Computed values

With DFT (LDA), we obtain for tetragonal KGaSnS4 (I-4, #82) a theoretical direct gap Eg,dir of 2.499 eV. Measurements on KGaSnS4 (cubic, Pa-3) find a band gap of 2.1 eV.
With rMS-RPBEl, we obtain for trigonal ordered Hg0.125Zn0.875S0.875Se0.125 (P3m1, #156) (remark: doubtful: it includes the strain energy of another functional's geometry) a heat of formation of -0.59 eV/atom.